Calculated properties

## Ta2NbVO10 (Pm)
r2SCAN meta-GGA results
average distance from Ta to its 5 nearest neighbors: 1.929 Å
average distance from V to its 5 nearest neighbors: 1.811 Å

## Sc2VN3(10-10) (P-3m1, #164), 5.2 Å thick layer
RPBE results
DOS within ~0.2 eV of EF: 0.507 states/eV per atom

## WS2, two-dimensional (2D) nanosheet
DFT (PBE) results
ionization energy: 5.69 eV

## SiGe3N4O2 (P1)
RPBE results
remark: doubtful: it includes the strain energy of another functional's geometry
enthalpy of mixing ΔH_mix from the Cmc21 end members Si2N2O and Ge2N2O: 2.912 meV/atom

## YScN2 (P-1), neutral N vacancy (next to 2 Sc and 4 Y), 24-atom cell
DFT-LDA results
average outward breathing displacement of the defect's nearest neighbours: 0.056 Å
largest displacement of a host atom: 0.128 Å

## Ba2Pd4Bi3As (I4mm)
DFT (PBEsol) results
calculated bandgap energy: 0.00 eV

## InGaSe2 (P3m1), sheet, 3 layers
PBEsol+D3 results
calculated bandgap energy: 0.68 eV

## ZrMoS4 (P-6m2, #187), Bi-for-Mo substitution (BiMo), 1 in every 4 substituted
rev-vdW-DF2 results
unit cell dimension a: 3.473 Å
length of lattice vector c: 12.10 Å
⟨dNN⟩ (dopant site, 6-fold coordination): 2.712 Å
relative change in mean atomic volume: 5.896 %

## CoIr2(001) (C2/c, #15), 8.6 Å thick layer
r2SCAN meta-GGA results
remark: doubtful
largest local spin magnetic moment μ_spin: 1.906 Bohr magnetons

## MgSc2GeO6(010) (P21/c, #14), 10.6 Å thick layer
r2SCAN meta-GGA results
ionization energy: 6.65 eV

## geikielite (MgTiO3), (0001) slab, 9.2 Å thick layer
DFT-LDA results
E_vac − E_CBM: 2.46 eV

## low quartz (SiO2), (0001) slab, 9.1 Å thick layer
DFT-LDA results
remark: doubtful: it includes the strain energy of another functional's geometry
surface energy: 2.51 J/m²
expt.: SiO2 (quartz, P3121): mean surface energy = 0.78 J/m² (powder)